Computed values

Sb2Te2ClI (P3m1)
functional: GLLB-SC
electron effective mass: 0.21 electron masses

tellurium dibromide (TeBr2) (P42/mnm, no. 136), at 1 GPa
functional: r2SCAN+D4
volume: 39 Å³ per atom

sodium hexafluorophosphate (NaPF6) (Fm-3m, no. 225)
functional: GGA-PBEsol
mean electronic relative permittivity: 1.672
long-wavelength refractive index (mean over directions): 1.293
birefringence (extraordinary less ordinary index): 0.000

In2Ga4AlAs7 (Imm2, no. 44)
functional: GGA-PBEsol
volume: 24 Å³ per atom